First-principles data

With LAK on r2SCAN geometries, we obtain for an O atom (bonded to 4 In; 3.58 Å from the defect) at interstitial H (charge -1; as a hydroxyl; nearest metals In at 2.5 Å, In at 2.6 Å, Ga at 2.6 Å, In at 2.6 Å and In at 2.8 Å) in a-In–Ga–Zn–O with cation ratio In:Ga:Zn = 3:2:1 (remark: such values missed their lab check; a learned potential made the glass; it may ionize in a larger cell; metals trap two of the electrons, and in HSE06 such forms are almost never as stable as charge +1) an electric quadrupole coupling constant C_Q of the O-17 nucleus of -2.61 MHz. Calculations on an O atom (bonded to 3 In and 1 Ga at 1.91 to 2.34 Å) in a-In–Ga–Zn–O with cation ratio In:Ga:Zn = 2:1:3 (sample 7, generated by quenching, no defect introduced) with LAK on r2SCAN geometries (remark: such values missed their lab check; a learned potential made the glass) yield an electric quadrupole coupling constant C_Q of the O-17 nucleus of 1.67 MHz. Calculations on an O atom (bonded to 3 Ga; 3.39 Å from the defect) at an O vacancy (charge 0; the missing O was bonded to 4 Ga; nearest metals Ga at 1.9 Å, Ga at 1.9 Å, Ga at 2.4 Å, Ga at 2.8 Å and Ga at 3.1 Å) in amorphous ternary oxide containing indium and gallium in a mole ratio of 1 to 5 with r2SCAN (remark: such values missed their lab check; a learned potential made the glass; includes a lasting rearrangement of the glass) yield an electric quadrupole coupling constant C_Q of the O-17 nucleus of 3.26 MHz and an asymmetry parameter of the nuclear quadrupole interaction of 0.49. With HSE06 on r2SCAN geometries, we obtain for an O atom (bonded to 3 In; 1.45 Å from the defect) at interstitial H (charge -1; as a hydroxyl; nearest metals In at 2.5 Å, In at 2.5 Å, Ga at 2.5 Å, Ga at 2.6 Å and In at 2.6 Å) in amorphous ternary oxide containing indium and gallium in a mole ratio of 1 to 2 (remark: such values missed their lab check; a learned potential made the glass; metals trap two of the electrons, and in HSE06 such forms are almost never as stable as charge +1) an electric quadrupole coupling constant C_Q of the O-17 nucleus of 4.10 MHz. With r2SCAN, we obtain for an O atom (of a hydroxyl; neighbours Ga at 1.96 Å (which has 5 O), Ga at 1.99 Å (5 O); H at 0.988 Å; 0.99 Å from the defect) at interstitial H (charge -1; as a hydroxyl; nearest metals Ga at 2.4 Å, Ga at 2.6 Å, Ga at 2.6 Å, Ga at 2.7 Å and Ga at 2.8 Å) in amorphous Ga2O3 (remark: such values missed their lab check; a learned potential made the glass; metals trap two of the electrons; includes a lasting rearrangement of the glass) an electric quadrupole coupling constant C_Q of the O-17 nucleus of -4.82 MHz and an asymmetry parameter of the nuclear quadrupole interaction of 0.80. Calculations on an O atom (bonded to 4 Zn; 2.91 Å from the defect) at interstitial H (charge -1; as H on metal; nearest metals Zn at 1.7 Å, In at 1.9 Å, In at 2.8 Å, Zn at 2.8 Å and Zn at 2.9 Å) in amorphous ternary oxide containing indium and zinc in a mole ratio of 1 to 5 with LAK on r2SCAN geometries (remark: such values missed their lab check; a learned potential made the glass; usually not the lowest form at this charge) yield an electric quadrupole coupling constant C_Q of the O-17 nucleus of 2.33 MHz. Calculations on an O atom (bonded to 4 In at 2.14 to 2.32 Å) in amorphous ternary oxide containing indium and gallium in a mole ratio of 3 to 1 (sample 8, generated by quenching, no defect introduced) with LAK on r2SCAN geometries (remark: such values missed their lab check; a learned potential made the glass) yield an electric quadrupole coupling constant C_Q of the O-17 nucleus of -1.21 MHz. With LAK on r2SCAN geometries, we obtain for an O atom (bonded to 4 In at 2.08 to 2.28 Å) in a-In–Ga–Zn–O with cation ratio In:Ga:Zn = 10:1:1 (sample 7, generated by quenching, no defect introduced) (remark: such values missed their lab check; a learned potential made the glass) an electric quadrupole coupling constant C_Q of the O-17 nucleus of -1.27 MHz.